formula; symmetry; theory; remark; bulk modulus B [GPa]
Co6 Ge6 Mg1; #191; r2SCAN meta-GGA; -; 173
Mo1 O4 Zr1; #141; r2SCAN+U; -; 270
PrZnGa; P63/mmc; r2SCAN meta-GGA; -; 69
Ag2 O9 P3; #193; r2SCAN meta-GGA; "In frozen waves, with the same functional and other k-points, the mode nearest to the one at 81i cm⁻¹ lies at 66i, so that frequency is doubtful; In frozen waves, with the same functional and other k-points, the mode nearest to the one at 33i cm⁻¹ lies at 23i, so that frequency is doubtful"; 78